| crystal | symmetry | system | theory | remark | electron affinity χ [eV] |
|---|---|---|---|---|---|
| IrAsTe(010) slab | P21/c, No. 14 | film 12.3 angstroms in thickness | r²SCAN | - | 4.73 |
| CsBaIrH6(110) slab | F-43m, No. 216 | film 5.8 angstroms in thickness | vdW-DF | - | 0.67 |
| NaO2Cl(010) slab | C2/c, No. 15 | film 12.9 angstroms in thickness | HSE | - | 1.06 |
| Sr2ScNbO6 | P21/c | (010) surface, 8.5 Å film | r2SCAN+rVV10 | - | 2.76 |
| NaCuZrTe3(100) slab | Pnma, No. 62 | film 14.7 angstroms in thickness | r2SCAN+D3(BJ) | - | 3.50 |
| Ce2N2Se(10-11) slab | P-3m1, No. 164 | film 15.1 angstroms in thickness | r2SCAN+D3(BJ)-ATM | - | 1.68 |
| Ga6PAs5 | Cm | (010) surface, 11.9 Å film | GGA-PBEsol | - | 4.12 |
| SnBiSe3 | P21/m | (010) surface, 4.0 Å film | DFT-LDA | - | 4.81 |
| Li2MnTeO6(100) slab | C2, No. 5 | film 9.5 angstroms in thickness | HISS | - | 5.19 |
| MgV2Cl6 | C2/m | sheet, 1 layer | HSE06+D3(BJ) | not the ground state | 2.22 |
| Ba2Cu2HfS5(010) slab | C2/m, No. 12 | film 3.9 angstroms in thickness | HISS | - | 2.41 |
| Al5P2As2Sb | R3m | (11-20) surface, 8.0 Å film | revTPSS | - | 4.28 |
| FrLuS2(11-20) slab | R-3m, No. 166 | film 7.9 angstroms in thickness | sX-LDA | - | 2.07 |
| SrW2O6 | C2/m | (010) surface, 17.6 Å film | r²SCAN | - | 4.56 |
| CsAlSe2 | Ama2 | (110) surface, 11.0 Å film | N12-SX | doubtful: the cells may differ in a second way, such as a distortion that only some of them made, so their differences needn't come from the stated change | 2.25 |
| AgAuCl4 | C2/c, No. 15 | sheet, 1L nanosheet | HSE06+D3 | - | 5.44 |